We ran DFT (r2SCAN) on BaCu$_9$Au$_4$ in I4/mcm, no. 140 and found that its net moment is 0.00 μB/atom.
When TmHF$_2$ in P$\bar{3}$m1, no. 164 is calculated with DFT (r2SCAN) (remark: 4f moments left out), the net moment is 0.00 μB/atom.